We ran DFT (r2SCAN) on the Al_Cu-B_i pair in Cu (space group Fm-3m) (supercell of 108 sites, pair distance 2.15 Å, 4 shared host neighbours, B with 5 neighbouring Cu) and found that its excess relaxation volume of the pair over the two separated defects combined is 0.7 Å³, its greatest distance moved by a host atom is 0.33 angstrom, its net Bader charge of aluminum is 1.87 e, its shortest aluminum-copper distance is 2.48 angstrom, its off-center displacement of Al is 0.14 angstrom and its net Bader charge of boron is -0.67 e.